* ZrPt2In (space group Pm-3m): DFT (r2SCAN) volume 19 Å³ per atom
* NbPt2Se3Te3 (space group P3m1): MACE-MPA-0 (machine-learned potential) (remark: doubtful: it includes the strain energy of another functional's geometry) formation energy -0.4 eV per atom
* IrCu2Al4 (space group Cmmm), at 1.5 GPa: DFT (r2SCAN) computed band gap 0.0 eV
* Co3Pt2Al3 (space group R-3m): EAM (force field) elastic constant C44 20.82 GPa, Poisson's ratio (Hill average) 0.423, longitudinal speed of sound in a polycrystal 4.040 km/s, transverse speed of sound in a polycrystal 1.477 km/s, elastic Debye temperature 211.4 K
* Nb3MoRu2 (space group P4/mmm), +0.75% uniaxial strain along [001]: DFT (r2SCAN) volume 16 Å³ per atom
* Hf3Sc3Rh4In6 (space group Amm2): vdW-DF-C09 computed band gap 0.0 eV
* CsCuAs (space group C2/m): HSE12s computed band gap 0.0 eV
* CsKNaYCl6 (space group F-43m): optB88-vdW volume 30 Å³ per atom
* WMo15 (space group Pm-3m): PET-OMAD-S (machine-learned potential) longitudinal speed of sound in a polycrystal 5.938 km/s, transverse speed of sound in a polycrystal 2.932 km/s, elastic Debye temperature 394.2 K
* Fr2AgBr6 (space group Fm-3m): DFT (r2SCAN) density 5.426 g/cm³, mean distance to the nearest neighbour 2.880 Å, lattice constant a 10.81 Å, mean distance from the Br site to its first shell of neighbours 2.610 Å
* Tl3SeO4F (space group I4/mcm): SevenNet-0 (machine-learned potential) volume 20 Å³ per atom
* AcFeO6Cl (space group P312): DFT (r2SCAN) volume 13 Å³ per atom